Computed values

[r2SCAN+rVV10//rev-vdW-DF2] C2 adsorbed on Si-terminated HfSi(210) (axes b < c < a) (remark: the same calculation in rev-vdW-DF2 missed its lab check): E_f (vs. CH₄(g), H₂(g)) = 3.65 eV
[rev-vdW-DF2] adsorbed ZnBr on Mo(110) (remark: this method missed its lab check): E_form (ref. Zn(s), HBr(g), H₂(g)) = -2.13 eV
[RPBE//rev-vdW-DF2] CCHCHCHCC adsorbed on Al-terminated Al3Ti(110) (remark: the same calculation in rev-vdW-DF2 missed its lab check): E_f (vs. CH₄(g), H₂(g)) = 10.07 eV
[hybrid DFT (HSE06)] Si vacancy near the interface of SiO2 on Si(001) under 1.5% biaxial tension, distance to interface 1: 2.1 Å, within Si, site coordination: 4 Si, Fermi level: Si VBM, reference phase: Si (remark: one site in one model; the defect moves or rebonds away from this site; includes a wider rearrangement of the stack; not checked against measurements): E_f (q = +2) = 1.85 eV, E_f (q = +1) = 2.05 eV, E_f (q = 0) = 2.12 eV